| Crystal | Symmetry | Case | Theory | WF [eV] | experimental value |
|---|---|---|---|---|---|
| tin ditelluride (011̄2) surface | P3̄m1 | - | DFT (r2SCAN) | 5.38 | - |
| Pd₅Ag₄ (110) surface | I4/mmm | - | DFT (r2SCAN) | 4.67 | - |
| Pt₄Au₅ (301) surface | I4/mmm | - | DFT (r2SCAN) | 5.54 | - |
| Er₃TlS (101) surface | Pnma | - | DFT (r2SCAN) | 3.56 | - |
| NpPd3 | Pm-3m | (111) surface | DFT (r2SCAN) | 3.83 | - |
| Zr3GeSi | Cmmm | (311) surface | DFT (r2SCAN) | 3.69 | - |
| Hf3O | R-3c | (20-25) surface | DFT (PBEsol) | 3.44 | - |
| orthorhombic CaVO3 | Pnma | (120) surface | DFT (r2SCAN) | 4.12 | - |
| Ni₃PdSi₄ (001) surface | P2₁/m | spin-unpolarized | DFT (r2SCAN) | 4.69 | - |
| YAu6Si2 | P4/mmm | (112) surface | DFT (r2SCAN) | 4.71 | - |
| HoRh₃Ge₇ (112̄0) surface | R3̄c | - | r²SCAN+rVV10 | 4.65 | - |
| Y₅SnTe₄ (110) surface | I4/m | - | DFT (r2SCAN) | 2.76 | - |
| Ba₂Ag₃InSn₄ (101) surface | C2 | - | DFT (r2SCAN) | 3.88 | - |
| BaAg8Al4 | I4/mmm | (310) surface | DFT (r2SCAN) | 3.94 | - |
| TcCo₂Ga₄ (112) surface | P4/mmm | - | DFT (r2SCAN) | 4.67 | - |
| Mg₂Pt₂Ga (112) surface | Immm | - | DFT (r2SCAN) | 4.21 | - |
| Hf₃TaC₄ (011̄8) surface | R3̄m | - | DFT (r2SCAN) | 3.65 | - |
| RuCu2Al7 | P4/mnc | (102) surface | DFT (r2SCAN) | 4.25 | - |
| Ba₄ZnO (110) surface | Cmcm | - | DFT (r2SCAN) | 2.31 | - |
| CaAc2Ge2 | P4/mbm | (310) surface | r²SCAN+rVV10 | 3.13 | - |
| SrAu₃Ga₄ (102) surface | P4/mmm | - | DFT (r2SCAN) | 3.91 | - |
| SrNi₃Ge₂ (112̄0) surface | P6₃/mmc | spin-unpolarized | DFT (r2SCAN) | 3.66 | - |
| cubic nickel diarsenide (111) surface | - | spin-unpolarized | DFT (r2SCAN) | 4.85 | - |
| TiNb₃C₄ (201) surface | Cmmm | - | DFT (r2SCAN) | 3.63 | - |
| YCuSi₂ (110) surface | Cmcm | - | DFT (r2SCAN) | 2.97 | - |
| CuS₂Br₆ (011̄) surface | P1̄ | - | r²SCAN+rVV10 | 5.57 | - |
| Sc3ZnO | Pm-3m | (111) surface | DFT (r2SCAN) | 4.14 | - |
| Ni₆GaAs (001) surface | P4/mmm | - | DFT (r2SCAN) | 4.29 | - |
| Sc₄HfN₄ (101̄4) surface | R3̄m | - | DFT (r2SCAN) | 2.72 | - |
| monoclinic vanadium dioxide (011) surface | P2₁/c | - | DFT (r2SCAN) | 5.76 | VO2 (P21/c): work function = 4.81 eV |
| Fe₅Co (041) surface | Cmmm | - | DFT (r2SCAN) | 4.06 | - |
| V₂B (332) surface | I4/mcm | - | DFT (r2SCAN) | 4.42 | - |